DFT results

Within GW (G0W0@r²SCAN), monoclinic Cd3SbBrCl2 (space group Pm) is found to have a calculated band gap of 1.6 eV.

Within hybrid DFT (HSE06), orthorhombic Zr5In3 (space group Cmmm) (keeping the Ti5In3 lattice) is found to have a calculated band gap of 0.0 eV.

Within WC, rhombohedral CsBr (space group R3m) is found to have a calculated band gap of 4.1 eV. In the lab, CsBr (CsCl type, Pm-3m) shows a band gap of 7.3 eV (mostly low-temperature values).

trigonal Mo4S2Se5Te (space group P3m1) was studied in hybrid DFT (HSE06), where its calculated band gap equals 0.0 eV.

Within hybrid DFT (HSE06), monoclinic Ac2YTl3Te6 (space group C2/m) is found to have a calculated band gap of 1.6 eV.

Within hybrid DFT (HSE06), monoclinic CuAl2Se3I (space group Cm) is found to have a calculated band gap of 2.4 eV.

Pd2PtAu (space group P4/mmm) was studied in MN15-L, where its calculated band gap equals 0.0 eV.

tetragonal HgZn4Te5 (space group I-4) was studied in r²SCAN-L, where its calculated band gap equals 1.2 eV.

rhombohedral Ge2SeTe (space group R3m) (uniaxial [1-100] strain of +3%) was studied in r²SCAN+rVV10, where its calculated band gap equals 0.3 eV.

ZnGaAlO4 (space group I-4) was studied in MS-PBEl, where its calculated band gap equals 3.1 eV.

monoclinic La4O2Te3S (space group Cm) was studied in GW (G0W0@r²SCAN), where its calculated band gap equals 1.4 eV.

Ba2AlTaO6 (space group Fm-3m) was studied in DD-r²SCANH, where its calculated band gap equals 6.1 eV.